First-principles data

We ran rVV10 on Hg6Sn2Se5Te3 (Pm) and found that its ⟨d⟩ from the Hg site to its 3 NNs is 2.964 Å.